Q: What does AM05 give for BaMgAuSi2 (I-4m2) (remark: without LO-TO splitting)?
A: The top optical phonon is 366 cm⁻¹.

Task: estimate the MACE-MPA-0 (machine-learned potential) result for Mg5Ir6Al (Immm) (remark: without LO-TO splitting).
Answer: top optical phonon 316 cm⁻¹

Q: What does DFT (PBEsol) give for Al2SnN (P6_3/mmc) (remark: without LO-TO splitting)?
A: The top optical phonon is 449 cm⁻¹.

Task: estimate the DFT (PBEsol) result for Sc3Hf2TaRu6 (Cmmm) (remark: without LO-TO splitting).
Answer: top optical phonon 299 cm⁻¹

Q: What does MACE-MPA-0 (machine-learned potential) give for Co9CuSn2 (P-3m1) (remark: without LO-TO splitting)?
A: The top optical phonon is 230 cm⁻¹.

Q: What does PET-OMat-S (machine-learned potential) give for CrPt6Sn (P4/mmm) (remark: without LO-TO splitting)?
A: The top optical phonon is 211 cm⁻¹.

Task: estimate the PET-OMat-S (machine-learned potential) result for SrCuSn2Ge (I4mm) (remark: without LO-TO splitting).
Answer: top optical phonon 204 cm⁻¹

Q: What does DFT (PBEsol) give for elemental tin (C2/m) (remark: without LO-TO splitting)?
A: The top optical phonon is 197 cm⁻¹.
In experiments on Sn (β-Sn, I41/amd), the highest zone-centre phonon is 126.6 cm⁻¹ (Γ5 mode, zero-pressure value of fit to pressure data, Raman spectroscopy).

Q: What does rVV10 give for NbWMoS6 (Cm) (remark: without LO-TO splitting)?
A: The top optical phonon is 393 cm⁻¹.

Task: estimate the MACE-MPA-0 (machine-learned potential) result for NiSn2 (I4/mcm) (remark: without LO-TO splitting).
Answer: top optical phonon 173 cm⁻¹

Task: estimate the PET-OMat-S (machine-learned potential) result for Cd3Pb2Se3TeS (Cm) (remark: without LO-TO splitting).
Answer: top optical phonon 252 cm⁻¹

Q: What does WC give for hexagonal vanadium diboride (remark: without LO-TO splitting)?
A: The top optical phonon is 933 cm⁻¹.

Task: estimate the PET-MAD-S 1.6 (machine-learned potential) result for ScAuSn (P-6m2) (remark: without LO-TO splitting).
Answer: top optical phonon 186 cm⁻¹

Q: What does PET-OMat-S (machine-learned potential) give for HgZn4SSe4 (I-4m2) (remark: without LO-TO splitting)?
A: The top optical phonon is 279 cm⁻¹.

Q: What does SevenNet-0 (machine-learned potential) give for Ba2LiO2F (R-3m) (remark: without LO-TO splitting)?
A: The top optical phonon is 708 cm⁻¹.

Task: estimate the PET-OMat-S (machine-learned potential) result for MoCr3B4 (Pm) (remark: without LO-TO splitting).
Answer: top optical phonon 793 cm⁻¹